With PBEsol, we obtain for Ge₆SSe₄Te (P3m1, No. 156) a lowest zone-center optical phonon frequency (negative if imaginary) of 38.43 cm⁻¹, an average κL at room temperature of 1.593 W/m-K, a phonon thermal conductivity κph in the plane normal to c at room temperature of 1.776 W/m-K, a lattice thermal conductivity κL along c at room temperature of 1.228 W/m-K and a κl,avg (300 K, no isotope scattering) of 1.606 W/m-K. Calculations on SiGe (P-6m2) with r2SCAN yield a lowest zone-center optical phonon frequency (negative if imaginary) of 77.75 cm⁻¹, a phonon thermal conductivity κph in the plane normal to c at room temperature of 93.34 W/m-K and a κl,avg (300 K, no isotope scattering) of 100.9 W/m-K. With PBEsol, we obtain for LuNiCuZn (R3m, No. 160) a lowest zone-center optical phonon frequency (negative if imaginary) of 92.63 cm⁻¹, a phonon-induced electrical resistivity parallel to the basal plane at room temperature of 9.721 μΩ cm, an e-ph resistivity at room temperature (I ∥ c) of 23.35 μΩ cm, an EPC constant λ of 0.391 and a mean free path of electrons at room temperature of 8.021 nm. Calculations on 3R-ScCuO₂ (biaxial ε∥ = +1%, (112̄0) plane) with optB88-vdW yield a lowest zone-center optical phonon frequency (negative if imaginary) of 128.6 cm⁻¹. Calculations on Ti₃SnO₈ (P4̄3m, No. 215) (using the Zr₃SnO₈ cell parameters) with PBEsol yield a lowest zone-center optical phonon frequency (negative if imaginary) of -220.1 cm⁻¹. Calculations on Sr₃Sc₂O₅S (P4/mmm, No. 123) (biaxial ε∥ = +1.5%, (001) plane) with PBEsol yield a lowest zone-center optical phonon frequency (negative if imaginary) of -43.17 cm⁻¹, a mean high-frequency relative permittivity of 4.665, a mean long-wavelength refractive index of 2.160 and a linear birefringence (e-ray index minus o-ray index) of -0.013. With HSE06, we obtain for Ca₃MgCu₂ (P4/mmm, No. 123) a lowest zone-center optical phonon frequency (negative if imaginary) of 66.94 cm⁻¹. Calculations on Ca₃Al₂As₄ (C2/c, No. 15) (biaxial ε∥ = -1.2%, (010) plane) with PBEsol yield a lowest zone-center optical phonon frequency (negative if imaginary) of 77.36 cm⁻¹. Calculations on Cs2PdH4 (P42/mnm) (+3.6% uniaxial strain along [001]) with r2SCAN+D3(BJ)-ATM yield a lowest zone-center optical phonon frequency (negative if imaginary) of 32.76 cm⁻¹, a mean high-frequency relative permittivity of 2.800, a mean long-wavelength refractive index of 1.673 and a linear birefringence (e-ray index minus o-ray index) of 0.020. With SOGGA, we obtain for Rb₄HClBr₂ (P2/m, No. 10) a lowest zone-center optical phonon frequency (negative if imaginary) of 34.22 cm⁻¹. With r2SCAN+D3(BJ), we obtain for LiMgH₃ (R3c, No. 161) ([112̄0], [11̄00] shear strain component = +2.25%) a lowest zone-center optical phonon frequency (negative if imaginary) of 209.9 cm⁻¹, a mean high-frequency relative permittivity of 3.630 and a mean long-wavelength refractive index of 1.905. Calculations on spinel cadmium indate (Fd3̄m, No. 227) (biaxial ε∥ = +1%, (110) plane) with PBEsol yield a lowest zone-center optical phonon frequency (negative if imaginary) of 80.37 cm⁻¹. With r2SCAN, we obtain for InGa₅Bi₆ (P3m1, No. 156) (remark: doubtful: differences from other cells or methods may come from unequal k-meshes, smearings or other settings) a lowest zone-center optical phonon frequency (negative if imaginary) of 20.15 cm⁻¹. With r2SCAN, we obtain for Pb₄PBiO (I4mm, No. 107) a lowest zone-center optical phonon frequency (negative if imaginary) of -98.65 cm⁻¹. Calculations on CsVTe3 (C2221) with PBEsol yield a lowest zone-center optical phonon frequency (negative if imaginary) of 36.25 cm⁻¹. With MACE-MPA-0 (machine-learned potential), we obtain for Hf₃ScTi₄As₄ (I4mm, No. 107) a lowest zone-center optical phonon frequency (negative if imaginary) of 78.87 cm⁻¹.